Computed values

r2SCAN+SOC predicts that ZrV2Fe9 (R-3m) has a mL(Zr) with spins along the c direction of -0.020 μ_B and a local orbital moment on Zr for spin quantisation along the a axis of -0.012 μ_B. HSE06+SOC gives YCuSnSe2S (Cmcm) a S (undoped, τ ∝ 1/DOS, 900 K) of 287 μV K⁻¹. r2SCAN predicts that YFeCoGe2 (I-4m2) has a worst-axis ρ0λ of 64.5 ×10⁻¹⁶ Ω m². r2SCAN with HSE06 band edges gives chlorine substituting for oxygen in CaAg2O4 (I41/a) (host decomposition products as atomic reservoirs) (remark: further charges may be stable) an E_f(q = +1, EF = E_VBM) of 0.11 eV.